DFT results

Within r2SCAN molecular dynamics, one impact of a neutral 5 eV O atom on rearranged form of amorphous Si3N4 with NH2 and NH (incident along the normal, on a line that passes 1.12 Å from N 4.2 Å below the top and 0.41 Å from Si 5.2 Å below the top, slab at 0 K) (remark: the total energy wasn't well conserved; one trajectory, not a mean; a learned potential made the glass) is found to have an E_kin of the remaining atoms at the final time step (274 fs) of 2.08 eV, an end-of-run PE gain (after 274 fs) of 0.32 eV and an energy transferred to the surrounding solid, modelled by damping, over the full 274 fs trajectory of 2.81 eV.